Q: What does LDA on r2SCAN+rVV10 geometries give for a PbZr0.5Ti0.5O3(001) thin-film capacitor (polar tetragonal P4mm phase) with VN(001) electrodes at zero bias (short circuit) (17 cation planes thick, ending in PbO, ordered alloy, rock-salt VN strained to fit the film, abrupt single-domain model) (remark: not checked against measurements; carriers spilled into the film in r2SCAN+rVV10, so barriers and fields reflect a pinned band edge, not the interface)?
A: The out-of-plane electric field Ez inside the film (negative if antiparallel to P) is 1.5 MV/cm.

Q: What does DFT (r2SCAN) give for Mg on In's site next to P on In's site in zinc-blende InP (F-43m) (charge 0, C1 symmetry, local vibrational mode: the 2nd highest of 12 found about its light atoms) (remark: further local modes may be missing)?
A: The Δω_harm (²⁴Mg → ²⁶Mg at the defect Mg) is -5.9 cm^-1.

Q: What does r2SCAN+rVV10 give for a Ti atom (in C9H21O3Ti; bonded to 3 O, and to O of the surface) of the adsorbed product of the step O-H* + Ti(OiPr)4 → O-Ti(OiPr)3* + iPrOH on hydroxylated wurtzite-phase ZnO(10-10) carrying 3.0 terminal and 3.0 bridging OH with 3.0 co-adsorbed H2O per nm² (θ = 0.75 nm⁻²) (remark: the product may have lower forms)?
A: The shortest Ti-O bond distance is 1.81 angstrom, the maximum Ti–O bond length is 1.88 angstrom, the adsorbate–surface Ti–O bond length is 1.71 angstrom and the height along the surface normal, measured from the adsorbate-free slab's topmost heavy atom is 1.6 angstrom.

Q: What does r2SCAN+rVV10 give for NH2 adsorbed on the bare (0001) facet of Re (non-dissociative adsorption, θ = 0.95 nm⁻²)?
A: The shortest interfacial N-Re bond, adsorbate N to substrate Re is 2.14 angstrom and the largest Δr(N–H) upon adsorption is -0.011 angstrom.

Q: What does HSE06 on r2SCAN geometries give for a Ga atom (bonded to 5 O at 1.92 to 1.97 Å) in amorphous Ga-Zn mixed oxide with a molar Ga-to-Zn ratio of 5:1 (non-defective cell, melt-quench realization 4) (remark: such values missed their lab check; a learned potential made the glass)?
A: The ⁷¹Ga quadrupolar coupling constant C_Q is 22.8 MHz.

Task: estimate the DD-RSH-CAM result for Cr(i) in ordered AlSb0.5As0.5 (P-4m2) (ordered alloy).
Answer: shortest Cr–Al separation, defect charge +2 2.79 angstrom and shortest Cr–Al separation, defect charge +1 2.74 angstrom

Task: estimate the r2SCAN+rVV10 result for the reaction Al-N-H* + AlCl3 → Al-N-AlCl2* + HCl (next cycle's ligand exchange; following N-H* + AlMe3 → N-AlMe2* + CH4 and then N-AlMe2* + NH3 → N-AlMe(NH2)* + CH4 and then N-AlMe(NH2)* + NH3 → N-Al(NH2)2* + CH4; the grafted Al is bonded to one N and two NH2 of the surface) on β-Si3N4(0001) surface with 6.0 NH2/nm² and 6.0 NH/nm² (1.50 nm² surface cell) (remark: this method missed its lab check on barriers).
Answer: energy barrier relative to the adsorbed reactants 0.91 eV, relative energy of the TS (separated reactants = 0) -1.88 eV, Ea,rev from an intermediate 0.18 eV and overall barrier for reaction and desorption, taken as the largest uphill energy difference from any earlier to any later state 1.79 eV

Q: What does HISS give for interstitial H near the interface of nitrided SiO2 on the polar faces of 4H-SiC (4.7 Å into the 4H-SiC from interface 2, the C face, (000-1), of 4H-SiC against nitrided SiO2, bonded to 1 C at charge +1, bonded to 4 Si at charge -1) (remark: one site in one model; a metastable level in HSE06; its depth differs with its charge; the same calculation in HSE06 missed its lab check)?
A: The position of the 0/-1 charge transition level relative to the valence-band maximum of 4H-SiC is 1.56 eV.